compound, symmetry, system, method, remark, result
Nb2Cu3Al, P63/mmc, "(10-10) facet, 12.8-Å-thick slab", DFT (r2SCAN), -, net spin moment 0.17 μ_B/atom
CuInSn, R-3m, -, hybrid DFT (HSE06), doubtful: it includes the strain energy of another functional's geometry, E_form -0.01 eV per atom
stannite Cu2HgGeS4, I-42m, "Si substituting for Hg, 1 in 4", SevenNet-l3i5 (machine-learned potential), -, substitution energy 0.16 eV
scheelite-type YVO4, -, "tellurium dopant on an yttrium site, 1 out of 4", DFT (PBEsol), -, total spin magnetic moment of the cell 1 Bohr magnetons; max. atomic spin moment ms 0.422 Bohr magnetons
RbH2OF, Pnma, -, PBEsol+D3, -, calculated width of the largest electronic gap close to EF 5.506 eV; calculated occupied-unoccupied gap 5.506 eV
Co4Zn, I4/m, "(110) facet, 11.8-Å-thick slab", DFT (r2SCAN), -, average nearest-neighbor distance 2.421 Å; slab thickness d between the centres of the outermost atoms 10.80 Å; shortest interatomic distance 2.339 Å
chalcopyrite CdGeAs2, -, "ruthenium dopant on a germanium site, 1 out of 8", hybrid DFT (HSE06), doubtful: it includes the strain energy of another functional's geometry, substitution energy 0.93 eV
CrAsTe, P213, "(001) facet, 12.5-Å-thick slab", DFT (LDA), -, net spin moment 1.00 μ_B/atom